Calculations on rhenium substituting for manganese (ReMn) in K2MnCl4Br2 (I4/mmm) (1 out of 4) with hybrid DFT (HSE06) (remark: doubtful: it includes the strain energy of another functional's geometry) yield a substitutional energy of 0.5 eV.
With DFT (r2SCAN), we obtain for lead substituting for niobium (PbNb) in HfNb2Mo8 (C2/m) (dopant: Pb, 25%) a lattice constant a of 16.46 Å, a b-axis length of 3.204 Å, a c lattice constant of 7.200 Å, a mean dopant-site bond length (CN = 14) of 3.000 Å and a relative change in volume per atom of 1.388 %.